First-principles data

crystal & symmetry & case & functional & share of the lattice thermal conductivity that is tunnelling between modes at 300 K by the Boltzmann equation in a learned potential [%] & share of the heat-carrying phonons' scattering that is by four-phonon collisions at 300 K by the Boltzmann equation in a learned potential [%] & free path beyond which half of the heat is carried at 300 K by the Boltzmann equation in a learned potential [nm] \\
\hline
Rb₂UO₄ & Pbam & temperature: 300 & Boltzmann equation in PET-OMat, on a structure that the potential relaxed and DFT didn't & 6 & 11 & 5.9 \\